1. Rb3Dy2HoO6 in #12: r2SCAN n(Rb 4p) per atom summed over filled states 5.9, occupied Rb 4p band center relative to the valence band maximum -9.99 eV, n(Dy 5d) per atom summed over filled states 1.3, occupied Dy 5d band center relative to the valence band maximum -1.62 eV, n(Ho 5d) per atom summed over filled states 1.3, occupied Ho 5d band center relative to the valence band maximum -1.61 eV
2. NiAu3 in #123: r2SCAN n(Ni 3d) per atom summed over filled states 8.9, occupied Ni 3d band center relative to the Fermi level -1.29 eV, n(Au 5d) per atom summed over filled states 9.7, occupied Au 5d band center relative to the Fermi level -4.43 eV